Calculated properties

Q: What does TPSS give for a neutral Ca-on-Rh antisite in CaRh2B2 (Fddd) (30-atom cell, from the pure elements) (remark: doubtful: it includes the strain energy of another functional's geometry)?
A: The defect formation enthalpy ΔH_f is 4.34 eV.

Q: What does DFT (PBEsol) give for a neutral Nb-on-Ru antisite in Ta2NbWRu2 (Cmmm) (24-atom cell, from the pure elements)?
A: The defect formation enthalpy ΔH_f is -0.01 eV.

Q: What does PET-OMAD-S (machine-learned potential) give for neutral Va(Y) (next to 2 Bi, 6 Mg and 6 Y) in Mg5Y6Bi (Immm) (supercell size: 24 atoms, reference: pure elements)?
A: The defect formation enthalpy ΔH_f is 1.43 eV.

Task: estimate the r2SCAN meta-GGA result for neutral Va(As) (site 5 of 6) in ordered Ga0.375Al0.625As (Pmm2) (supercell size: 64 atoms, reference: pure elements).
Answer: defect formation enthalpy ΔH_f 4.23 eV

Q: What does PET-OMat-S (machine-learned potential) give for neutral Va(Pd) (next to 11 Pd and 1 Si) in Pd5Si (Cmcm) (silicon-rich, 36 atoms/cell)?
A: The defect formation enthalpy ΔH_f is 0.44 eV.

Q: What does optPBE-vdW give for a neutral B vacancy in Ga2AlBAs4 (R3m) (72-atom cell, from the pure elements) (remark: doubtful: it includes the strain energy of another functional's geometry)?
A: The defect formation enthalpy ΔH_f is -0.02 eV.

Task: estimate the r2SCAN+rVV10 result for neutral Va(Fe) in SrRuFeGe2 (I-4m2) (supercell size: 25 atoms, reference: pure elements) (remark: doubtful: it includes the strain energy of another functional's geometry).
Answer: defect formation enthalpy ΔH_f 0.82 eV

Task: estimate the DFT (PBEsol) result for neutral Va(Hg) in CdHgSeTe (R3m) (supercell size: 28 atoms, reference: pure elements).
Answer: defect formation enthalpy ΔH_f 1.97 eV

Task: estimate the r2SCAN+SOC result for neutral As(Al) (next to 2 As and 2 Sb) in InAl3As2Sb2 (P-4m2) (supercell size: 32 atoms, reference: pure elements) (remark: doubtful: it includes the strain energy of another functional's geometry).
Answer: defect formation enthalpy ΔH_f 2.04 eV

Task: estimate the MACE-MPA-0 (machine-learned potential) result for neutral Va(La) (17-fold site) in La4NiGa3 (Pmm2) (supercell size: 32 atoms, reference: pure elements).
Answer: defect formation enthalpy ΔH_f 2.12 eV

Task: estimate the MS0 result for neutral Va(Hg) (site 2 of 3) in ordered Cd0.5Hg0.5Te (Pm) (supercell size: 24 atoms, reference: pure elements) (remark: doubtful: it includes the strain energy of another functional's geometry).
Answer: defect formation enthalpy ΔH_f 2.04 eV

Q: What does SevenNet-l3i5 (machine-learned potential) give for a neutral Pt vacancy (next to 3 Ge, 4 Pt and 2 Si) in Pt6Ge3Si (C2/m) (30-atom cell, from the pure elements)?
A: The defect formation enthalpy ΔH_f is 0.74 eV.

Q: What does r2SCAN+SOC give for neutral Va(Mo) (site 3 of 5) in WMo14Al (P4/mmm) (supercell size: 32 atoms, reference: pure elements)?
A: The defect formation enthalpy ΔH_f is 3.74 eV.

Q: What does optPBE-vdW give for neutral H(i) in SnSi11 (P31m) (silicon-rich, 36 atoms/cell) (remark: doubtful: it includes the strain energy of another functional's geometry)?
A: The defect formation enthalpy ΔH_f is 1.48 eV.

Q: What does MACE-MPA-0 (machine-learned potential) give for a neutral As vacancy (site 2 of 2) in Ga3PAsSb (P3m1) (36-atom cell, from the pure elements)?
A: The defect formation enthalpy ΔH_f is 1.92 eV.

Q: What does HSE06 hybrid DFT give for neutral Va(Nb) in NbRu3Ni2Al4 (Amm2) (supercell size: 40 atoms, reference: pure elements) (remark: doubtful: it includes the strain energy of another functional's geometry)?
A: The defect formation enthalpy ΔH_f is 1.65 eV.

Q: What does r2SCAN+SOC give for a neutral C interstitial in Pt3Cu8 (C2/m) (33-atom cell, Pt-rich) (remark: doubtful: it includes the strain energy of another functional's geometry)?
A: The defect formation enthalpy ΔH_f is 2.44 eV.

Q: What does mBEEF give for neutral Sc(Y) in Y2Sc3InN6 (P2/m) (supercell size: 24 atoms, reference: pure elements) (remark: doubtful: it includes the strain energy of another functional's geometry)?
A: The defect formation enthalpy ΔH_f is -0.43 eV.

Task: estimate the MACE-MPA-0 (machine-learned potential) result for neutral Va(Pt) (site 1 of 2) in NpPt3 (P6_3/mmc) (neptunium-rich, 32 atoms/cell).
Answer: defect formation enthalpy ΔH_f 0.46 eV

Task: estimate the DFT (PBEsol) result for neutral N(C) (site 2 of 2) in Ta4WC2N3 (Cm) (supercell size: 30 atoms, reference: pure elements).
Answer: defect formation enthalpy ΔH_f -1.91 eV

Q: What does r2SCAN+rVV10 give for neutral Pt(Pd) in PtPdS4 (P2_1/c) (supercell size: 24 atoms, reference: pure elements)?
A: The defect formation enthalpy ΔH_f is -0.08 eV.

Q: What does r2SCAN+SOC give for neutral C(i) in NiAu3 (P4/mmm) (gold-rich, 32 atoms/cell) (remark: doubtful: it includes the strain energy of another functional's geometry)?
A: The defect formation enthalpy ΔH_f is 1.23 eV.

Task: estimate the SevenNet-l3i5 (machine-learned potential) result for neutral Hf(Nb) in HfNb2B4 (Immm) (supercell size: 35 atoms, reference: pure elements).
Answer: defect formation enthalpy ΔH_f -0.05 eV

Task: estimate the WC result for neutral Pd(Ag) (next to 8 Ba) in Ba6PdAg5 (C2/m) (supercell size: 36 atoms, reference: pure elements) (remark: doubtful: it includes the strain energy of another functional's geometry).
Answer: defect formation enthalpy ΔH_f -0.72 eV

Q: What does r2SCAN-L give for neutral Va(Cd) (site 2 of 2) in CdBiSb (P1) (supercell size: 36 atoms, reference: pure elements) (remark: doubtful: it includes the strain energy of another functional's geometry)?
A: The defect formation enthalpy ΔH_f is 0.18 eV.

Task: estimate the r2SCAN+SOC result for neutral Va(Ga) (next to 2 N) in Ga5NAs4 (Imm2) (supercell size: 30 atoms, reference: pure elements) (remark: doubtful: it includes the strain energy of another functional's geometry).
Answer: defect formation enthalpy ΔH_f 2.56 eV

Q: What does DFT (PBEsol) give for neutral Va(Sb) (site 2 of 3) in Ga3AlAsSb3 (P1) (supercell size: 32 atoms, reference: pure elements)?
A: The defect formation enthalpy ΔH_f is 2.70 eV.

Q: What does r2SCAN+SOC give for neutral Va(Sb) in Ca2Pd3Sb2 (C2/m) (supercell size: 28 atoms, reference: pure elements) (remark: doubtful: it includes the strain energy of another functional's geometry)?
A: The defect formation enthalpy ΔH_f is 2.23 eV.

Task: estimate the AM05 result for neutral Zn(i) in Sr2Zn3Al4Si (P-4m2) (supercell size: 30 atoms, reference: pure elements) (remark: doubtful: it includes the strain energy of another functional's geometry).
Answer: defect formation enthalpy ΔH_f 2.08 eV

Task: estimate the r2SCAN meta-GGA result for neutral Sr(i) in Ba4SrAu2O8 (I4/mmm) (supercell size: 30 atoms, reference: pure elements) (remark: doubtful).
Answer: defect formation enthalpy ΔH_f 0.02 eV

Q: What does DFT (PBEsol) give for a neutral V-on-Cu antisite in VCuGa2 (P4/mmm) (32-atom cell, from the pure elements)?
A: The defect formation enthalpy ΔH_f is 0.57 eV.

Task: estimate the optB86b-vdW result for a neutral C interstitial in Hf4Cr2CN5 (P-3m1) (48-atom cell, from the pure elements) (remark: doubtful: it includes the strain energy of another functional's geometry).
Answer: defect formation enthalpy ΔH_f 2.89 eV